First-principles data

Q: What does rev-vdW-DF2 give for the band of the symmetric N-H stretch of NH2 bonded to Hf (one mode per cell) at the reacting site after the step O-HfI3* + NH3 → O-HfI2(NH2)* + HI (earlier: HfI4 binds at O-H and loses I as HI) on α-cristobalite SiO2(101) with 4.9 single silanols per nm² (1.6 nm² cell) (remark: the product may have lower forms)?
A: The mean length of the stretching bonds is 1.024 Å.